Simulation summary

Within r2SCAN molecular dynamics, the recoil ejection of HfBr2 from the surface of HfO$_{2}$($\bar{1}$11) (monoclinic), bare then modified, O ⟶ 2 Br at 5.3 nm⁻² (E$_{recoil}$ = 12.2 eV applied to HfBr$_{2}$ as a whole along the outward surface normal, 3 Hf-Br and 1 Hf-O surface bonds, Hf 2.07 Å below the topmost atom, 1.31 nm² cell, 0 K, single trajectory, desorbing fragment = kicked atoms and any ligands dragged along, minus those lost) (remark: may be off, as the trajectory didn't conserve energy well) is found to have a sum of the atomic-sphere magnetic moments of the departing fragment at 220.09 fs of 0.00 μ_B, a sum of the atomic-sphere magnetic moments of the departing fragment at 272.49 fs of 0.00 μ_B and a sum of the atomic-sphere magnetic moments of the departing fragment at 326.73 fs of 0.00 μ_B.
Within r2SCAN molecular dynamics, the recoil ejection of O from the surface of α-cristobalite SiO$_{2}$(101) surface carrying 4.9 OCH$_{3}$ per nm² (12.02 eV primary knock-on atom O, 3.31 Å deeper than the outermost atom, 2 O–Si bonds to the slab, directed along the normal toward vacuum, 1.63 nm² cell, 0 K, one simulation) is found to have an atomic-sphere magnetic moment of the O at t = 75.94 fs of 1.53 μ_B, an atomic-sphere magnetic moment of the O at t = 96.94 fs of 1.55 μ_B, an atomic-sphere magnetic moment of the O at t = 119.44 fs of 1.56 μ_B and an atomic-sphere magnetic moment of the O at t = 140.44 fs of 1.56 μ_B.